formula & space group & case & functional & shortest Pd–F separation, defect charge +2 [Å] & shortest Pd–F separation, defect charge +1 [Å] & shortest Pd–Ca separation, defect charge -2 [Å] \\
\hline
CaF$_2$ & Fm$\bar{3}$m & interstitial palladium atom & r2SCAN & 2.20 & 2.21 & 2.51 \\